Formula & Symmetry & Case & Functional & Remark & Result & observed \\
\hline
L12 TiCo3 & Pm-3m & -0.75% uniaxial strain along [111] & PBEsol & doubtful & DOS near E_F (about ±0.2 eV) 1.310 states/eV per atom; degree of spin polarisation around E_F -20.74 %; maximum site-projected spin moment 0.208 μB; E_strained − E_unstrained -6.195 meV/atom; uniaxial normal stress (compression negative) -0.788 GPa & - \\
hcp Ni & P63/mmc & +3% uniaxial strain along [0001] & PBEsol & - & DOS near E_F (about ±0.2 eV) 1.919 states/eV per atom; average electron speed at the Fermi level 2.251 10⁵ m/s; degree of spin polarisation around E_F -82.28 %; maximum site-projected spin moment 0.622 μB; E_strained − E_unstrained 8.403 meV/atom; uniaxial normal stress (compression negative) 9.039 GPa & unstrained Ni (fcc, Fm-3m): ordered moment 0.6 μB (for Ni, 0 K, neutron diffraction) \\
In3BAs2Sb2 & P3m1, #156 & - & HSE06 & - & DOS near E_F (about ±0.2 eV) 0.066 states/eV per atom & - \\
La4PdPS2 & P2/m & - & LDA & - & DOS near E_F (about ±0.2 eV) 0.612 states/eV per atom & - \\
Ti5MoCu4 & P4/mmm, #123 & - & vdW-DF-C09 & - & DOS near E_F (about ±0.2 eV) 1.113 states/eV per atom; degree of spin polarisation around E_F 1.88 %; maximum site-projected spin moment 0.608 μB & - \\
USbBi & P4/nmm, #129 & +3.6% biaxial strain parallel to (100) & PBEsol & - & DOS near E_F (about ±0.2 eV) 2.565 states/eV per atom; degree of spin polarisation around E_F 84.83 %; maximum site-projected spin moment 1.966 μB; E_strained − E_unstrained 17.58 meV/atom; average in-plane normal stress (+ tensile, − compressive) 3.035 GPa & - \\
Co2S & Cmcm, #63 & - & r²SCAN+rVV10 & - & DOS near E_F (about ±0.2 eV) 0.924 states/eV per atom & - \\
Ca2Rh3Pt & R-3m, #166 & at p = 2.5 GPa & r²SCAN & - & DOS near E_F (about ±0.2 eV) 0.726 states/eV per atom & - \\
UCuAs2 & P4/nmm, #129 & - & SCAN+rVV10 & - & DOS near E_F (about ±0.2 eV) 1.758 states/eV per atom; degree of spin polarisation around E_F 91.09 %; maximum site-projected spin moment 2.321 μB & - \\
Lu5BiTe4 & Immm, #71 & - & HLE17 & - & DOS near E_F (about ±0.2 eV) 0.472 states/eV per atom & - \\
La3Pd2Ge4 & C2/m, #12 & +1% [010] uniaxial strain & MVS & - & DOS near E_F (about ±0.2 eV) 0.477 states/eV per atom & - \\
ZrNbSi2Bi2 & P4mm, #99 & +2.4% [001] uniaxial strain & HSE06 & - & DOS near E_F (about ±0.2 eV) 0.239 states/eV per atom & - \\
SnPt2S2Se4 & P3m1, #156 & - & vdW-DF & - & DOS near E_F (about ±0.2 eV) 0.107 states/eV per atom & - \\
InMo & P4/nmm & - & WC & - & DOS near E_F (about ±0.2 eV) 0.501 states/eV per atom & - \\
Sn2As2Se & R-3m & - & rev-vdW-DF2 & - & DOS near E_F (about ±0.2 eV) 0.525 states/eV per atom & - \\
Fe3Cu4 & R3, #146 & - & HSE12 & doubtful: the cells may be in different spin or electronic states, so their differences needn't come from the stated change & DOS near E_F (about ±0.2 eV) 0.248 states/eV per atom; degree of spin polarisation around E_F -19.45 %; maximum site-projected spin moment 3.234 μB & - \\
ordered Sc2Zn0.5Cd0.5Ga & P4/mmm, #123 & - & PBEsol & - & DOS near E_F (about ±0.2 eV) 0.706 states/eV per atom & - \\
V5Se2S2 & C2/m & - & HSE12s & - & DOS near E_F (about ±0.2 eV) 0.385 states/eV per atom & - \\
CrIr2 & Cmcm, #63 & - & LDA & - & DOS near E_F (about ±0.2 eV) 0.719 states/eV per atom & - \\
HfSnS2Te2 & P-3m1, #164 & +2% biaxial strain parallel to (0001) & rev-vdW-DF2 & - & DOS near E_F (about ±0.2 eV) 0.196 states/eV per atom; average in-plane normal stress (+ tensile, − compressive) 2.089 GPa & - \\
HfCu4Cd & F-43m, #216 & - & PBEsol & - & DOS near E_F (about ±0.2 eV) 0.157 states/eV per atom; isotropic shear modulus μ (Hill approximation) 74.91 GPa; VRH Young's modulus 193.0 GPa; C11 233.8 GPa; C12 111.0 GPa; C44 85.56 GPa & - \\
Ru4IrCo & P3m1, #156 & -1.6% [11-20] uniaxial strain & LDA & - & DOS near E_F (about ±0.2 eV) 0.901 states/eV per atom; degree of spin polarisation around E_F -2.94 %; maximum site-projected spin moment 1.089 μB & - \\
VNi5 & C2/m, #12 & - & PBEsol & - & DOS near E_F (about ±0.2 eV) 1.030 states/eV per atom & - \\
Cu2HgGeSe3Te & Cm, #8 & +1.2% [010] uniaxial strain & r²SCAN & - & DOS near E_F (about ±0.2 eV) 0.051 states/eV per atom; E_strained − E_unstrained 0.605 meV/atom; uniaxial normal stress (compression negative) 0.719 GPa & - \\